DFT results

compound & space group & case & theory & remark & result \\
\hline
copper(II) oxide & P42/mmc & - & LDA & - & average DOS within approximately ±0.4 eV of the Fermi level 0.563 states/eV per atom \\
W3Mo & Cmmm & - & PBE & - & average DOS within approximately ±0.4 eV of the Fermi level 0.521 states/eV per atom \\
C49-titanium disilicide & - & point defect Sb(Si) (12-fold site), Sb doping level: 5% & LAK & - & average DOS within approximately ±0.4 eV of the Fermi level 0.313 states/eV per atom \\
platinum & Fm-3m & point defect Ni(Pt), Ni doping level: 3.7% & LAK & - & average DOS within approximately ±0.4 eV of the Fermi level 1.509 states/eV per atom \\
B2 RuSc & - & point defect Ta(Sc), 1 of 16 replaced & PBEsol & - & average DOS within approximately ±0.4 eV of the Fermi level 0.781 states/eV per atom \\
HfN3TiZr & P3m1 & - & PBE & - & average DOS within approximately ±0.4 eV of the Fermi level 0.348 states/eV per atom \\
ordered W0.5Mo0.5Si2 & P21/m & point defect As(Si) (next to 2 Mo, 5 Si and 3 W), 1 of 16 replaced & PBEsol & - & average DOS within approximately ±0.4 eV of the Fermi level 0.168 states/eV per atom \\
L12 Fe3Pt & Pm-3m & Co substituting for Fe, 16.7% Co & PBE & - & average DOS within approximately ±0.4 eV of the Fermi level 1.043 states/eV per atom; DOS spin polarization near EF -50.76 %; total spin moment per cell 15.92 Bohr magnetons; highest spin magnetic moment among all atomic sites 2.723 Bohr magnetons \\
ordered TaWGe0.5Si3.5 & Cm & point defect Va(Si) (q = 0) (site 4 of 7), 36-site supercell & PBE & - & average DOS within approximately ±0.4 eV of the Fermi level 0.276 states/eV per atom \\
SbNbS4 & P-6m2 & Sn substituting for Nb, 1 in 4 & vdW-DF-cx & - & average DOS within approximately ±0.4 eV of the Fermi level 0.534 states/eV per atom \\
C2SiV & P3m1 & point defect In(Si) (site 2 of 2), 1 of 8 replaced & r2SCAN+SOC & doubtful: the average over energy may be far from the value at the Fermi level itself, and can even change the other way & average DOS within approximately ±0.4 eV of the Fermi level 0.368 states/eV per atom \\
Nb2W3 & I4/mmm & - & LAK & - & average DOS within approximately ±0.4 eV of the Fermi level 0.530 states/eV per atom \\